Computed values

When Br in an interstitial position in Co (No. 225) (ferromagnetic, lowest-energy site, Br coordinated by 6 Co, host Co relaxed off the lattice sites) is calculated with RPBE, the Br Bader charge is -0.50 e, the Bader atomic volume of bromine is 14.8 Å^3, the μ(Br) is 0.05 μB and the defect-induced change in the total magnetic moment is -2.6 μB.